Simulation summary

The Pd_Si defect in beta-Si₃N₄ (charge -1, spin 3/2, about Cs symmetry, nucleus: N with 3 Si at 1.75 Å, 2.94 Å from the atom with the most spin) was studied in r2SCAN on HSE06 geometries (remark: the ground state is unsure), where its e²Qq/h (¹⁴N) equals -2.08 MHz and its atomic spin population (Voronoi partitioning) equals 0.042 electrons.
Within r2SCAN on HSE06 geometries, the K_Ga defect in wurtzite GaN (P6₃mc, hexagonal) (charge 0, spin 1, about Cs symmetry, nucleus: N with 3 Ga at 1.94 to 1.96 Å and 1 K at 2.35 Å, with the most spin, mean of 2 alike) is found to have an e²Qq/h (¹⁴N) of 3.47 MHz and an atomic spin population (Voronoi partitioning) of 0.777 electrons.
The (Mg_Al + V_Al) complex in wurtzite AlN (charge 0, spin 1, about Cs symmetry, nucleus: N with 3 Al at 1.88 to 1.90 Å, 3.56 Å from the atom with the most spin, mean of 2 alike) was studied in r2SCAN on HSE06 geometries (remark: the ground state is unsure; may be spin-contaminated), where its e²Qq/h (¹⁴N) equals 5.66 MHz and its atomic spin population (Voronoi partitioning) equals 0.820 electrons.